Calculated properties

We ran DFT-r2SCAN on ordered AlP₀.₇₅As₀.₂₅ (Amm2) ((010) plane strained biaxially by -1.5%) and found that its E_strain is 5.503 meV/atom and its mean in-plane stress σ_∥ (positive = tensile) is -2.810 GPa.

We ran DFT-PBEsol on ilmenite-type NaMnCl₃ and found that its formation energy per atom is -1.37 eV per atom. As measured, it has a formation enthalpy of -214.5 kcal/mol (298 K, solution calorimetry).

We ran SCAN+rVV10 on BaCN2 (R-3m) and found that its V/N is 20.1 Å^3/atom.

We ran DFT (LDA) on Fe6AlGaSi4 (I4/mmm) (remark: doubtful: it includes the strain energy of another functional's geometry) and found that its enthalpy of mixing ΔH_mix from the P4/mmm end members Fe₃AlSi₂ and Fe₃GaSi₂ is -1.511 meV/atom.

We ran DFT-PBEsol on Na2LiTaS4 (P-42m) (+2% uniaxial strain along [100]) and found that its frequency of the lowest Γ-point optical mode (negative values denote imaginary frequencies) is 44.80 cm-1.

When BaCa3Sn2Bi2 (Fmmm) is calculated with DFT-r2SCAN (remark: doubtful: the cell and its end members may not have kept one structure), the enthalpy of mixing ΔH_mix from the P4/mmm end members Ca₂SnBi and Ba₂SnBi is 53.86 meV/atom.

We ran DFT-r2SCAN on TaAu₅ (C2/m) (under 12 GPa) and found that its frequency of the lowest Γ-point optical mode (negative values denote imaginary frequencies) is 49.42 cm-1.

We ran DFT-PBEsol on Ta2V2C3 (R3m) and found that its bulk modulus B_0 is 279 GPa.

We ran DFT-r2SCAN on Zr4C3N (P4/mmm) and found that its formation energy per atom is -1.32 eV per atom.

We ran optB88-vdW on MgTiRhTl (F4̄3m) and found that its formation energy per atom is -0.15 eV per atom.

When Ta3Mo5 (Im-3m) is calculated with DFT-PBEsol, the ν_VRH is 0.326, the polycrystalline P-wave velocity is 5.438 km s⁻¹, the transverse elastic wave velocity in the polycrystal is 2.764 km s⁻¹ and the θ_D from the mean sound velocity is 365.6 K.

We ran vdW-DF-cx on Mo₄C₃ (Cmmm) and found that its theoretical energy band gap is 0.00 eV.